Simulation summary

## La3Tl (Pm-3m)
DFT-r2SCAN results
spontaneous magnetization: 0.094 T
spin polarization P at the Fermi energy: 17 %

## K2NaPuBr6 (P21/c)
r²SCAN+rVV10 results
spontaneous magnetization: 0.18 T

## VFe2Pt2 (C2/m)
DFT-r2SCAN results
spontaneous magnetization: 0.75 T
spin polarization P at the Fermi energy: -15 %

## Sc13Mg2 (P-1)
DFT-r2SCAN results
spontaneous magnetization: 0.22 T
spin polarization P at the Fermi energy: -2 %

## Tl3Mo10O30 (C2/m)
r²SCAN+U results
spontaneous magnetization: 0.019 T

## LaIrSnH2 (P63/mmc)
DFT-r2SCAN results
spontaneous magnetization: 0.042 T
spin polarization P at the Fermi energy: 8 %

## Ca2(O2)F5 (Cmmm)
DFT-r2SCAN results
spontaneous magnetization: 0.084 T

## MgTi5In2 (Amm2)
DFT-r2SCAN results
spontaneous magnetization: 0.50 T
spin polarization P at the Fermi energy: -4 %